Calculated properties

1. indium aluminum arsenide InAl2As3 in Imm2, at p = 2 GPa: r2SCAN meta-GGA a-axis length 4.070 Å, b 12.21 Å, unit-cell parameter c 5.766 Å, crystal density 4.560 g/cm³, average distance from each atom to its closest neighbor 2.459 Å, minimum first-shell distance around As 2.428 Å
2. IrRhZnGa in F-43m: DFT (PBEsol) Debye temperature from elastic constants 384.5 K